{"formula": "P21/c ZrO₂ with 12.5% of the cations replaced by Sc and 12.5% by Ta", "case": "relaxed lattice parameters and positions (zero stress), one Zr₂₄Sc₄Ta₄O₆₄ SQS, no configurational averaging", "xc": "HSE", "remark": "not checked against measurements", "average high-frequency dielectric constant ε_∞": 4.54}